Ziman's formula (on r2SCAN's electron-phonon coupling, with PBEsol's spin-orbit correction) predicts that Ni5Zn2Sn in No. 65 (spin-orbit: if heavy) has a temperature coefficient of the phonon-limited resistivity at 300 K (r2SCAN, with any spin-orbit correction) of 0.360 % per K.

Ziman's formula (on r2SCAN's electron-phonon coupling, with PBEsol's spin-orbit correction) predicts that Re7B3 in No. 186 has a temperature coefficient of the phonon-limited resistivity at 300 K (r2SCAN, with any spin-orbit correction) of 0.368 % per K.

Ziman's formula (on r2SCAN's electron-phonon coupling, with PBEsol's spin-orbit correction) gives Cs3Au7 in No. 65 a temperature coefficient of the phonon-limited resistivity at 300 K (r2SCAN, with any spin-orbit correction) of 0.337 % per K.

Ziman's formula (on r2SCAN's electron-phonon coupling, with PBEsol's spin-orbit correction) predicts that AuZnGa in No. 216 has a temperature coefficient of the phonon-limited resistivity at 300 K (r2SCAN, with any spin-orbit correction) of 0.344 % per K.

Ziman's formula (on r2SCAN's electron-phonon coupling, with PBEsol's spin-orbit correction) gives Th5Sc3 in No. 123 a temperature coefficient of the phonon-limited resistivity at 300 K (r2SCAN, with any spin-orbit correction) of 0.346 % per K.

Ziman's formula (on r2SCAN's electron-phonon coupling, with PBEsol's spin-orbit correction) gives ScPtZn in Cmcm a temperature coefficient of the phonon-limited resistivity at 300 K (r2SCAN, with any spin-orbit correction) of 0.358 % per K.

Ziman's formula (on r2SCAN's electron-phonon coupling, with PBEsol's spin-orbit correction) predicts that WAlSi in No. 43 (spin-orbit: if heavy) has a temperature coefficient of the phonon-limited resistivity at 300 K (r2SCAN, with any spin-orbit correction) of 0.388 % per K.

Ziman's formula (on r2SCAN's electron-phonon coupling, with PBEsol's spin-orbit correction) gives TaVP in No. 62 a temperature coefficient of the phonon-limited resistivity at 300 K (r2SCAN, with any spin-orbit correction) of 0.381 % per K.

Ziman's formula (on r2SCAN's electron-phonon coupling, with PBEsol's spin-orbit correction) gives TiTc2Sb in Fm-3m a temperature coefficient of the phonon-limited resistivity at 300 K (r2SCAN, with any spin-orbit correction) of 0.376 % per K.

Ziman's formula (on r2SCAN's electron-phonon coupling, with PBEsol's spin-orbit correction) gives Ti2SnC MAX phase in No. 194 (spin-orbit: if heavy) a temperature coefficient of the phonon-limited resistivity at 300 K (r2SCAN, with any spin-orbit correction) of 0.419 % per K.

Ziman's formula (on r2SCAN's electron-phonon coupling, with PBEsol's spin-orbit correction) predicts that TaMo2C2 in No. 166 has a temperature coefficient of the phonon-limited resistivity at 300 K (r2SCAN, with any spin-orbit correction) of 0.391 % per K.

Ziman's formula (on r2SCAN's electron-phonon coupling, with PBEsol's spin-orbit correction) gives Ta2MoSeS5 in No. 8 a temperature coefficient of the phonon-limited resistivity at 300 K (r2SCAN, with any spin-orbit correction) of 0.353 % per K.

Ziman's formula (on r2SCAN's electron-phonon coupling, with PBEsol's spin-orbit correction) gives VW in No. 65 a temperature coefficient of the phonon-limited resistivity at 300 K (r2SCAN, with any spin-orbit correction) of 0.390 % per K.

Ziman's formula (on r2SCAN's electron-phonon coupling, with PBEsol's spin-orbit correction) predicts that AlHf3N2 in No. 194 has a temperature coefficient of the phonon-limited resistivity at 300 K (r2SCAN, with any spin-orbit correction) of 0.406 % per K.

Ziman's formula (on r2SCAN's electron-phonon coupling, with PBEsol's spin-orbit correction) gives Zr2WSi2 in No. 127 a temperature coefficient of the phonon-limited resistivity at 300 K (r2SCAN, with any spin-orbit correction) of 0.379 % per K.

Ziman's formula (on r2SCAN's electron-phonon coupling, with PBEsol's spin-orbit correction) gives Hf3ZnN in No. 63 a temperature coefficient of the phonon-limited resistivity at 300 K (r2SCAN, with any spin-orbit correction) of 0.365 % per K.